Calculated properties

Within PBEsol, a 6-atom Co cluster on CH3-terminated Si(111), with one CH3 per top-layer Si atom (minimum-energy configuration found, non-reacted with the surface) (remark: the same calculation in r2SCAN+rVV10 missed its lab check; may include a change of the surface itself; an atom lies within the surface; the lowest form lies wholly beneath the top layer; a larger cell may hold a lower, longer shape) is found to have an energy gain per atom on clustering of isolated adatoms (positive if clustering is favourable) of 1.05 eV, a detachment energy of one atom to an isolated adatom of 2.20 eV, a per-atom energy with the bulk metal as zero of 0.13 eV, a per-atom atomization energy of the supported cluster, to free atoms and the bare surface of 5.69 eV, an energy cost of dividing into two surface-bound clusters with 4 and 2 atoms of 3.09 eV and an energy cost of dividing into two surface-bound clusters with 3 and 3 atoms of 3.44 eV.

Mg 3-atom cluster on α-cristobalite SiO2(101) with 4.9 F per square nanometre (minimum-energy configuration found, non-reacted with the surface) was studied in r²SCAN+rVV10 (remark: this method missed its lab check; the flat form isn't level), where its energy gain per atom on clustering of isolated adatoms (positive if clustering is favourable) equals 0.18 eV, its detachment energy of one atom to an isolated adatom equals 0.41 eV, its per-atom energy with the bulk metal as zero equals 1.51 eV and its per-atom atomization energy of the supported cluster, to free atoms and the bare surface equals 0.31 eV.